Within r2SCAN+rVV10, an interstitial nitrogen atom in α-GeTe is found to have a nearest-neighbour N–Ge distance, charge state -1 of 1.92 angstrom and a nearest-neighbour N–Ge distance, charge state -3 of 1.97 angstrom.
Within DD-RSH-CAM, an interstitial nitrogen atom in Ge-I is found to have a nearest-neighbour N–Ge distance, charge state -1 of 1.76 angstrom.